Simulation summary

PBEsol run on TlInTiF6(010) surface (Cm, monoclinic), thickness t = 9.1 Å finished: electron affinity = 3.99 eV
BEEF-vdW run on CoNiCu2 (C2/m) finished: net moment = 0.54 μB/atom
r2SCAN run on Ag7Al (P4/mmm, tetragonal) (remark: doubtful) finished: density of states within about 0.4 eV of the Fermi level = 0.287 states/eV per atom
PBEsol run on MgZr3Pt2PdIn2 (Amm2, orthorhombic) finished: elastic Debye temperature = 303.6 K
rev-vdW-DF2 run on TaMo2Se3S3 (Cm, monoclinic) finished: energy of formation = -0.90 eV/atom
PBEsol run on Mg2Cd3Te5(11-20) surface (R3m, rhombohedral), thickness t = 6.9 Å finished: electron affinity = 3.61 eV
MACE-MPA-0 (machine-learned potential) run on Ta2NiRh3 (C2) finished: energy of formation = -0.42 eV/atom
PBEsol run on Ti3Co2Cu(10-10) surface (P-3m1, trigonal), thickness t = 3.6 Å finished: surface energy = 2.27 J/m2
PET-OMat-S (machine-learned potential) run on Mg4Bi2N (I4/mmm, tetragonal) finished: bulk modulus = 58 GPa
PBEsol run on K5AuO2Te (P4/mmm, tetragonal), Va(Te)⁰ defect, 36-atom supercell, referenced to the pure elements finished: defect formation energy = 3.67 eV
PBEsol run on RbSbS2 (P-1, triclinic), Se(S) defect (site 3 of 4), 1/16 substitution finished: theoretical widest gap near the Fermi level = 1.785 eV, theoretical gap between filled and empty levels = 1.785 eV
PBEsol run on La8P3NTe4 (R-3m, rhombohedral), Te(i)⁰ defect, 32-atom supercell, referenced to the pure elements finished: defect formation energy = -1.00 eV
LDA run on Nb3SnS6 (P6322), Ta substituting for Nb (site 2 of 2), 1 in 12 finished: density of states within about 0.4 eV of the Fermi level = 0.341 states/eV per atom
r2SCAN run on TiFe2Ga (Fm-3m, cubic), Va(Fe)⁰ defect, 32-atom supercell, referenced to the pure elements (remark: doubtful: the cell may not be fully relaxed) finished: defect formation energy = -0.15 eV
r2SCAN run on Sr2MgPd4Si3 (P-4m2, tetragonal), Si(i)⁰ defect, simulation box of 40 atoms finished: largest shift of a host atom = 1.918 Å
HSE06 run on InAl3PAs3 (R3m), (11-20) surface, 10.1 Å film finished: theoretical smallest direct gap = 1.879 eV
HSE12s run on Mg3YCu3, (0001) film, about 9 Å thick (on the ordered crystal's own axes), with Zn for the outermost Mg finished: theoretical band gap = 0.00 eV
HSE06 run on CaPd2GaGe (P4/nmm) (remark: doubtful: it includes the strain energy of another functional's geometry) finished: energy of formation = -0.81 eV/atom
HSE12s run on LaCoRhPt3 (Imma, orthorhombic) (remark: not the ground state) finished: density of states within about 0.4 eV of the Fermi level = 0.405 states/eV per atom, spin polarisation near the Fermi level = -10.01 %, largest spin moment on one atom = 2.674 μB, energy of mixing from LaRh2Pt3 and LaCo2Pt3 in the Cmmm structure = -39.88 meV/atom
r2SCAN run on yttrium oxybromide (YOBr) (P4/nmm, tetragonal) finished: onset of strong absorption (10 per μm) = 5.801 eV, reflectance at 589 nm = 11.96 %, refractive index at 589 nm = 2.057, extinction coefficient at 589 nm = 0.000, refractive index at 193 nm = 3.157, extinction coefficient at 193 nm = 0.852
HSE06 run on YHfGe (P4/nmm, tetragonal), Zr(Hf) defect, 1/8 substitution finished: substitution energy = -0.22 eV
r²SCAN+SOC run on SrAu11Cu (P-1, triclinic), Cu(Au)⁰ defect (next to 8 Au and 2 Cu), simulation box of 26 atoms (remark: doubtful) finished: density of states within about 0.4 eV of the Fermi level = 0.257 states/eV per atom
MACE-MPA-0 (machine-learned potential) run on W3VS4Te4 (P3m1, trigonal), As(Te) defect (site 2 of 4), 1/16 substitution (remark: doubtful: it includes the strain energy of another functional's geometry) finished: substitution energy = -0.03 eV
MACE-MPA-0 (machine-learned potential) run on YRhPO (P4/nmm, tetragonal) finished: elastic constant C44 = 19.77 GPa, Poisson's ratio (Hill average) = 0.344, longitudinal speed of sound in a polycrystal = 5.129 km/s, transverse speed of sound in a polycrystal = 2.499 km/s, elastic Debye temperature = 334.8 K